r²SCAN+rVV10 gives a substitutionally disordered alloy of CuGa(Te₁₋ₓSeₓ)₂ (x = 0.896) [I4̄2d] a ⟨d_NN(Cu–Te)⟩ of 2.53 Å, a ⟨d_NN(Cu–Se)⟩ of 2.40 Å, a ⟨d_NN(Ga–Te)⟩ of 2.58 Å and a ⟨d_NN(Ga–Se)⟩ of 2.43 Å.
DFT-r2SCAN gives a substitutionally disordered alloy of FeₓCo₁₋ₓTi₂S₄ (x = 0.267) [C2/m] a ⟨d_NN(Fe–S)⟩ of 2.44 Å and a ⟨d_NN(Co–S)⟩ of 2.42 Å.
r²SCAN+rVV10 predicts that a substitutionally disordered alloy of AgIn(Se₁₋ₓSₓ)₂ (x = 0.896) [I4̄2d] has a ⟨d_NN(Ag–Se)⟩ of 2.66 Å, a ⟨d_NN(Ag–S)⟩ of 2.54 Å, a ⟨d_NN(In–Se)⟩ of 2.58 Å and a ⟨d_NN(In–S)⟩ of 2.47 Å.
DFT-r2SCAN predicts that a substitutionally disordered alloy of SrₓBa₁₋ₓTiO₃ (x = 0.905) [Pm3̄m] has a ⟨d_NN(Sr–O)⟩ of 2.77 Å and a ⟨d_NN(Ba–O)⟩ of 2.81 Å.
r²SCAN+rVV10 gives a substitutionally disordered alloy of Cu₂Cd₀.₆Zn₀.₄GeTe₄ [I4̄2m] a ⟨d_NN(Cd–Te)⟩ of 2.82 Å and a ⟨d_NN(Zn–Te)⟩ of 2.66 Å.
DFT-r2SCAN predicts that a substitutionally disordered alloy of Ca₂Ga₀.₇₁₄Al₁.₂₈₆O₅ [Ima2] has a ⟨d_NN(Ga–O)⟩ of 1.94 Å and a ⟨d_NN(Al–O)⟩ of 1.87 Å.
DFT-r2SCAN gives a substitutionally disordered alloy of InN₁₋ₓAsₓ (x = 0.021) [P6₃mc] a ⟨d_NN(In–N)⟩ of 2.17 Å and a ⟨d_NN(In–As)⟩ of 2.50 Å.
r²SCAN+U gives a random alloy of V0.5Rh0.5O2 [Pmma] a ⟨d_NN(V–O)⟩ of 1.92 Å and a ⟨d_NN(Rh–O)⟩ of 1.98 Å.
r²SCAN+rVV10 gives a substitutionally disordered alloy of PbₓGe₁₋ₓTe (x = 0.886) [Fm3̄m] a ⟨d_NN(Pb–Te)⟩ of 3.25 Å and a ⟨d_NN(Ge–Te)⟩ of 3.12 Å.
DFT-r2SCAN predicts that a substitutionally disordered alloy of Cu₂Zn₀.₅Fe₀.₅GeSe₄ [I4̄2m] has a ⟨d_NN(Zn–Se)⟩ of 2.47 Å and a ⟨d_NN(Fe–Se)⟩ of 2.44 Å.